First-principles data

Within DFT (PBEsol), trigonal Au<sub>7</sub>Si<sub>2</sub> in P-3m1, no. 164 is found to have an E<sub>f</sub> of 0.1 eV per atom.
Within r2SCAN meta-GGA, orthorhombic CaIrPd in Imma, no. 74 is found to have a V/N of 18 Å^3/atom.
Experimentally, MoS2 (P63/mmc) has an electron mass of 0.85 m_e (approximate, electron-doped surface layer, density of order 1e13 cm-2, ARPES). 3R-MoS<sub>2</sub> ([1-100]–[0001] shear strain: +3%) was studied in r2SCAN+D3(BJ) (remark: doubtful), where its conduction-band effective mass equals 0.67 m0.
orthorhombic LuFeGe<sub>2</sub> in Cmcm, no. 63 (biaxial ε<sub>∥</sub> = -4.5%, (001) plane) was studied in DFT (PBEsol), where its DOS within ~0.2 eV of E<sub>F</sub> equals 0.820 states/eV per atom, its energy relative to the unstrained structure equals 23.50 meV atom⁻¹ and its mean in-plane stress σ<sub>∥</sub> (positive = tensile) equals -6.292 GPa.
tetragonal Zr<sub>2</sub>WSi<sub>2</sub> in P4/mbm, no. 127 was studied in r2SCAN meta-GGA, where its theoretical E<sub>gap</sub> equals 0.0 eV.
Within r2SCAN+D3(BJ)-ATM, tetragonal CaCuAsF in P4/nmm, no. 129 is found to have an E<sub>f</sub> of -1.9 eV per atom.
Within DFT (PBEsol), tetragonal MnFe<sub>6</sub>Co in P4/mmm, no. 123 (uniaxial strain ∥ [001]: +1.5%) is found to have a net magnetization of 2.0 μB per atom.
Within r2SCAN meta-GGA, rhombohedral MnPd<sub>2</sub>Al<sub>4</sub> in R-3m, no. 166 (AFM, alternating (10-10) planes) is found to have a DOS within ~0.4 eV of E<sub>F</sub> of 0.406 states/eV per atom and a highest spin moment of any atom of 3.153 μB.